First-principles data

1. gaseous Cu(acac)(NH3), name: (acetylacetonato)(ammine)copper: ωB97M-V without VV10//ωB97X-D3(BJ) (remark: not checked against measurements) mean static electronic polarizability 16.0 Å³
2. gaseous Rh(allyl)(CO), name: (allyl)(carbonyl)rhodium: ωB97M-V without VV10//ωB97X-D3(BJ) (remark: not checked against measurements) mean static electronic polarizability 12.8 Å³
3. gaseous CoOF, name: fluorooxocobalt: ωB97M-V without VV10//ωB97X-D3(BJ) (remark: not checked against measurements) mean static electronic polarizability 4.48 Å³
4. gaseous GaMe(OMe), name: methoxo(methyl)gallium: ωB97M-V without VV10//ωB97X-D3(BJ) (remark: not checked against measurements) mean static electronic polarizability 10.2 Å³
5. gaseous Si2Me6, name: hexamethyldisilane: ωB97M-V without VV10//ωB97X-D3(BJ) (remark: not checked against measurements) mean static electronic polarizability 19.6 Å³
6. gaseous PMe2(OSiMe3), name: dimethyl(trimethylsiloxy)phosphine: ωB97M-V without VV10//ωB97X-D3(BJ) (remark: not checked against measurements) mean static electronic polarizability 17.6 Å³
7. gaseous Mo(CO)2(CNMe), name: dicarbonyl(methyl isocyanide)molybdenum: ωB97M-V without VV10//ωB97X-D3(BJ) (remark: not checked against measurements) mean static electronic polarizability 16.7 Å³
8. gaseous hmds, name: bis(trimethylsilyl)aminyl radical: ωB97M-V without VV10//ωB97X-D3(BJ) (remark: not checked against measurements) mean static electronic polarizability 19.9 Å³
9. gaseous Mo(PMe3), name: (trimethylphosphine)molybdenum: ωB97M-V without VV10//ωB97X-D3(BJ) (remark: not checked against measurements; a ground state's spin is unsure) mean static electronic polarizability 25.1 Å³
10. gaseous BaF, name: barium monofluoride: ωB97M-V without VV10//ωB97X-D3(BJ) (remark: not checked against measurements) mean static electronic polarizability 36.7 Å³
11. gaseous InHCl2, name: dichlorohydridoindium: ωB97M-V without VV10//ωB97X-D3(BJ) (remark: not checked against measurements) mean static electronic polarizability 9.48 Å³
12. gaseous Al(OiPr), name: isopropoxoaluminium: ωB97M-V without VV10//ωB97X-D3(BJ) (remark: not checked against measurements) mean static electronic polarizability 12.2 Å³
13. gaseous SiMeBr2, name: dibromo(methyl)silicon: ωB97M-V without VV10//ωB97X-D3(BJ) (remark: not checked against measurements) mean static electronic polarizability 12.8 Å³
14. gaseous MoCl, name: molybdenum monochloride: ωB97M-V without VV10//ωB97X-D3(BJ) (remark: not checked against measurements) mean static electronic polarizability 10.2 Å³
15. gaseous PbMe4, name: tetramethyllead: ωB97M-V without VV10//ωB97X-D3(BJ) (remark: not checked against measurements) mean static electronic polarizability 15.2 Å³
16. gaseous ScCl3(CO), name: carbonyltrichloroscandium: ωB97M-V without VV10//ωB97X-D3(BJ) (remark: not checked against measurements) mean static electronic polarizability 13.2 Å³